Within DFT-r2SCAN, Ge3O4 in P42/mbc, tetragonal (T/K = 600) is found to have a wavenumber below which modes carry 50% of the heat in a polycrystal with 100 nm grains of 61 cm⁻¹ and a wavenumber below which modes carry 90% of the heat in a polycrystal with 100 nm grains of 296 cm⁻¹.
Within DFT-r2SCAN, Cr3AlZn2S8 in R-3m, rhombohedral (T/K = 300) is found to have a wavenumber below which modes carry 50% of the heat in a polycrystal with 100 nm grains of 88 cm⁻¹ and a wavenumber below which modes carry 90% of the heat in a polycrystal with 100 nm grains of 194 cm⁻¹.
Within r2SCAN+U, CeOCl in P4/nmm, tetragonal (T/K = 300) is found to have a wavenumber below which modes carry 50% of the heat in a polycrystal with 100 nm grains of 93 cm⁻¹ and a wavenumber below which modes carry 90% of the heat in a polycrystal with 100 nm grains of 360 cm⁻¹.
Within DFT-r2SCAN, Nd4Si2O7Se3 in I41/amd (at 300 K) is found to have a wavenumber below which modes carry 50% of the heat in a polycrystal with 100 nm grains of 52 cm⁻¹ and a wavenumber below which modes carry 90% of the heat in a polycrystal with 100 nm grains of 174 cm⁻¹.
SnInSe in P-3m1, trigonal (T/K = 600) was studied in r2SCAN+rVV10, where its wavenumber below which modes carry 50% of the heat in a polycrystal with 100 nm grains equals 43 cm⁻¹ and its wavenumber below which modes carry 90% of the heat in a polycrystal with 100 nm grains equals 71 cm⁻¹.
Within DFT-r2SCAN, LaAuO2 in Immm (at 300 K) is found to have a wavenumber below which modes carry 50% of the heat in a polycrystal with 100 nm grains of 62 cm⁻¹ and a wavenumber below which modes carry 90% of the heat in a polycrystal with 100 nm grains of 190 cm⁻¹.
WTeSe in C2/m, monoclinic (T/K = 600) was studied in r2SCAN+rVV10, where its wavenumber below which modes carry 50% of the heat in a polycrystal with 100 nm grains equals 58 cm⁻¹ and its wavenumber below which modes carry 90% of the heat in a polycrystal with 100 nm grains equals 113 cm⁻¹.
Within r2SCAN+rVV10, InMgCuTe3 in Cm, monoclinic (T/K = 300) is found to have a wavenumber below which modes carry 50% of the heat in a polycrystal with 100 nm grains of 40 cm⁻¹ and a wavenumber below which modes carry 90% of the heat in a polycrystal with 100 nm grains of 80 cm⁻¹.
LaOS in Cmce, orthorhombic (T/K = 300) was studied in DFT-r2SCAN, where its wavenumber below which modes carry 50% of the heat in a polycrystal with 100 nm grains equals 80 cm⁻¹ and its wavenumber below which modes carry 90% of the heat in a polycrystal with 100 nm grains equals 316 cm⁻¹.
Within DFT-r2SCAN, Be2CaAs2 in P-3m1, trigonal (T/K = 600) is found to have a wavenumber below which modes carry 50% of the heat in a polycrystal with 100 nm grains of 121 cm⁻¹ and a wavenumber below which modes carry 90% of the heat in a polycrystal with 100 nm grains of 175 cm⁻¹.
CrAsTe in P213, cubic (T/K = 300) was studied in DFT-r2SCAN, where its wavenumber below which modes carry 50% of the heat in a polycrystal with 100 nm grains equals 69 cm⁻¹ and its wavenumber below which modes carry 90% of the heat in a polycrystal with 100 nm grains equals 110 cm⁻¹.
Ba2Mg2P3 in C2/m (at 600 K) was studied in r2SCAN+rVV10, where its wavenumber below which modes carry 50% of the heat in a polycrystal with 100 nm grains equals 48 cm⁻¹ and its wavenumber below which modes carry 90% of the heat in a polycrystal with 100 nm grains equals 188 cm⁻¹.
Within DFT-r2SCAN, double perovskite PtZnLa2O6 (T/K = 300) is found to have a wavenumber below which modes carry 50% of the heat in a polycrystal with 100 nm grains of 62 cm⁻¹ and a wavenumber below which modes carry 90% of the heat in a polycrystal with 100 nm grains of 188 cm⁻¹.
ordered SnTe0.5Se1.5 in Pm, monoclinic (T/K = 300) was studied in r2SCAN+rVV10, where its wavenumber below which modes carry 50% of the heat in a polycrystal with 100 nm grains equals 55 cm⁻¹ and its wavenumber below which modes carry 90% of the heat in a polycrystal with 100 nm grains equals 99 cm⁻¹.
Within DFT-r2SCAN, Zr2ON2 in I4/mmm, tetragonal (T/K = 600) is found to have a wavenumber below which modes carry 50% of the heat in a polycrystal with 100 nm grains of 94 cm⁻¹ and a wavenumber below which modes carry 90% of the heat in a polycrystal with 100 nm grains of 479 cm⁻¹.
Within r2SCAN+U, Ba4NdMn3O12 in R-3m (at 300 K) is found to have a wavenumber below which modes carry 50% of the heat in a polycrystal with 100 nm grains of 87 cm⁻¹ and a wavenumber below which modes carry 90% of the heat in a polycrystal with 100 nm grains of 323 cm⁻¹.